formula	space group	system	expt.	method	remark	surface energy σ [J/m^2]
PdZrSrTe3	#11	(010) facet, 6.2 Å film	-	PET-OMAD-S+D3(BJ) (machine-learned potential)	-	1.15
Al2In3PSb4	#8	(010) facet, 8.8 Å film	-	MS-PBEl	doubtful: it includes the strain energy of another functional's geometry	0.41
MnBaF4	#36	(010) facet, 15.1 Å film	-	DFT-HSE06	not the ground state	0.32
LuLiS2	#141	(001) facet, 8.1 Å film	-	HISS+SOC	doubtful: it includes the strain energy of another functional's geometry	0.59
Ag4Zr	#87	(110) facet, 4.6 Å film	-	MEAM (force field)	-	1.09
Pt3Rh	#139	(100) facet, 9.7 Å film	-	DFT-PBEsol	-	2.39
TiZr2N	#71	(010) facet, 6.1 Å film	-	DFT-HSE06	doubtful: it includes the strain energy of another functional's geometry	1.95
Al2O3	#15	(110) facet, 9.3 Å film	Al2O3 (phase not stated): mean surface energy = 0.905 J/m² (polycrystal)	LAK	doubtful: it includes the strain energy of another functional's geometry	1.50